{"compound": "Hf2AlC", "space_group": "R3m", "method": "hybrid DFT (HSE06)", "lowest optical phonon at the zone centre (negative if imaginary) [cm⁻¹]": 140.2}
{"compound": "CaFe2Si2", "space_group": "I4/mmm", "method": "hybrid DFT (HSE06)", "remark": "doubtful", "lowest optical phonon at the zone centre (negative if imaginary) [cm⁻¹]": 140.7}
{"compound": "Ba2AgAs", "space_group": "R3m", "method": "DFT (PBEsol)", "lowest optical phonon at the zone centre (negative if imaginary) [cm⁻¹]": 56.76}
{"compound": "Li3MoO3F3", "space_group": "R3", "system": "at 3 GPa", "method": "DFT (PBEsol)", "lowest optical phonon at the zone centre (negative if imaginary) [cm⁻¹]": 166.8, "mean electronic relative permittivity": 3.074, "long-wavelength refractive index (mean over directions)": 1.753, "birefringence (extraordinary less ordinary index)": -0.143}
{"compound": "MgZnCdBeSe4", "space_group": "I-4", "method": "MACE-MPA-0 (machine-learned potential)", "lowest optical phonon at the zone centre (negative if imaginary) [cm⁻¹]": 64.16}
{"compound": "AlB2P3", "space_group": "P3m1", "system": "at 4 GPa", "method": "PET-OMAD-S (machine-learned potential)", "lowest optical phonon at the zone centre (negative if imaginary) [cm⁻¹]": 106.7}
{"compound": "Cu3Ga", "space_group": "Fm-3m", "method": "PET-OMat-S (machine-learned potential)", "lowest optical phonon at the zone centre (negative if imaginary) [cm⁻¹]": 146.6}
{"compound": "orthorhombic ZnGeN2", "space_group": "Pna21", "system": "+2.25% biaxial strain in the (001) plane", "method": "DFT (PBEsol)", "lowest optical phonon at the zone centre (negative if imaginary) [cm⁻¹]": 125.2, "mean electronic relative permittivity": 6.226, "long-wavelength refractive index (mean over directions)": 2.495, "measured": "ZnGeN2 (Pna21): refractive index 2.34 (film, at 632.8 nm, in the basal plane, TM guided mode, assumed to be n_y)"}
{"compound": "iron monoboride (FeB)", "space_group": "Cmcm", "method": "DFT (r2SCAN)", "lowest optical phonon at the zone centre (negative if imaginary) [cm⁻¹]": 248.9}
{"compound": "Cd5SnS4Se2", "space_group": "P-3m1", "method": "DFT (PBEsol)", "lowest optical phonon at the zone centre (negative if imaginary) [cm⁻¹]": 38.12}
{"compound": "scheelite-type calcium molybdenum oxide", "system": "+1% uniaxial strain along [001]", "method": "DFT (r2SCAN)", "lowest optical phonon at the zone centre (negative if imaginary) [cm⁻¹]": 110.6, "mean electronic relative permittivity": 3.728, "long-wavelength refractive index (mean over directions)": 1.931, "birefringence (extraordinary less ordinary index)": 0.004, "measured": "unstrained CaMoO4 (I41/a): refractive index 1.97; unstrained CaMoO4 (powellite, I41/a): size of the birefringence 0.011 (at 589 nm)"}
{"compound": "CaAg2Sn", "space_group": "Fm-3m", "method": "DFT (PBEsol)", "lowest optical phonon at the zone centre (negative if imaginary) [cm⁻¹]": 78.56}
{"compound": "Ga2SiSe", "space_group": "I-42d", "method": "DFT-LDA", "lowest optical phonon at the zone centre (negative if imaginary) [cm⁻¹]": 67.64}
{"compound": "zinc-blende Si0.5Ge0.5", "system": "+2.4% shear strain between [001] and [110]", "method": "DFT (PBEsol)", "lowest optical phonon at the zone centre (negative if imaginary) [cm⁻¹]": 402.0, "mean lattice thermal conductivity at 300 K [W/(m K)]": 106.3, "mean lattice thermal conductivity at 300 K with a single isotope of each element [W/(m K)]": 145.5}
{"compound": "germanium(II) telluride (GeTe)", "space_group": "I4/m", "method": "r²SCAN+rVV10", "lowest optical phonon at the zone centre (negative if imaginary) [cm⁻¹]": 29.66}
{"compound": "ZrTi2Mo", "space_group": "P4/mmm", "method": "PET-OMat-S (machine-learned potential)", "lowest optical phonon at the zone centre (negative if imaginary) [cm⁻¹]": 98.39}
{"compound": "ZrNi2Si2", "space_group": "I4/mmm", "method": "WC", "lowest optical phonon at the zone centre (negative if imaginary) [cm⁻¹]": 167.8}
{"compound": "ordered Sn0.5Ge0.5S0.5Se0.5", "space_group": "R3m", "method": "DFT (PBEsol)", "remark": "doubtful: it relaxed to a cell whose proportions differ from the given one's by over 8%", "lowest optical phonon at the zone centre (negative if imaginary) [cm⁻¹]": 61.77}
{"compound": "Nb3Ru", "space_group": "Fm-3m", "system": "at 10 GPa", "method": "CHGNet 0.3.0 (machine-learned potential)", "lowest optical phonon at the zone centre (negative if imaginary) [cm⁻¹]": 83.98}
{"compound": "HfAuCu4", "space_group": "F-43m", "system": "at 2 GPa", "method": "PET-OMat-S (machine-learned potential)", "lowest optical phonon at the zone centre (negative if imaginary) [cm⁻¹]": 102.5}
{"compound": "lanthanum diselenide (LaSe2)", "space_group": "Immm", "system": "+1.5% biaxial strain in the (010) plane", "method": "DFT (r2SCAN)", "lowest optical phonon at the zone centre (negative if imaginary) [cm⁻¹]": -39.35, "mean electronic relative permittivity": 6.445, "long-wavelength refractive index (mean over directions)": 2.539}
{"compound": "PtPd2", "space_group": "Cmcm", "system": "-3% uniaxial strain along [001]", "method": "EAM (force field)", "lowest optical phonon at the zone centre (negative if imaginary) [cm⁻¹]": 93.25}
{"compound": "In4NP3", "space_group": "R3m", "system": "+2% biaxial strain in the (0001) plane", "method": "PET-OMAD-S (machine-learned potential)", "lowest optical phonon at the zone centre (negative if imaginary) [cm⁻¹]": 42.52}
{"compound": "RbNa2H3", "space_group": "Immm", "system": "-0.75% uniaxial strain along [001]", "method": "DFT (PBEsol)", "lowest optical phonon at the zone centre (negative if imaginary) [cm⁻¹]": 74.61}
{"compound": "InSn7", "space_group": "I-42m", "method": "hybrid DFT (HSE06)", "lowest optical phonon at the zone centre (negative if imaginary) [cm⁻¹]": 27.37}
{"compound": "SrHfIrAl", "space_group": "F-43m", "method": "PET-OMat-S (machine-learned potential)", "lowest optical phonon at the zone centre (negative if imaginary) [cm⁻¹]": 95.42}
{"compound": "ordered Ta0.5Nb0.5W5", "space_group": "P-1", "method": "DFT (PBEsol)", "lowest optical phonon at the zone centre (negative if imaginary) [cm⁻¹]": 134.4}
{"compound": "Zr2Se", "space_group": "P-3m1", "system": "on the lattice of Zr2S", "method": "DFT-LDA", "lowest optical phonon at the zone centre (negative if imaginary) [cm⁻¹]": 152.4}
{"compound": "SnHfO3", "space_group": "R3m", "method": "DFT (PBEsol)", "lowest optical phonon at the zone centre (negative if imaginary) [cm⁻¹]": 123.0, "mean electronic relative permittivity": 5.821, "mean lattice thermal conductivity at 300 K [W/(m K)]": 5.010, "lattice thermal conductivity across the c axis at 300 K [W/(m K)]": 5.524, "lattice thermal conductivity along the c axis at 300 K [W/(m K)]": 3.982, "mean lattice thermal conductivity at 300 K with a single isotope of each element [W/(m K)]": 5.044}
{"compound": "HfPt3S8", "space_group": "P-3m1", "system": "+1.5% biaxial strain in the (0001) plane", "method": "r²SCAN+D3(BJ)", "lowest optical phonon at the zone centre (negative if imaginary) [cm⁻¹]": 22.05}
{"compound": "L10 VRh", "method": "PET-OMat-S (machine-learned potential)", "lowest optical phonon at the zone centre (negative if imaginary) [cm⁻¹]": 160.1}
{"compound": "CdTlF6", "space_group": "P-1", "method": "DFT-LDA", "lowest optical phonon at the zone centre (negative if imaginary) [cm⁻¹]": 58.66}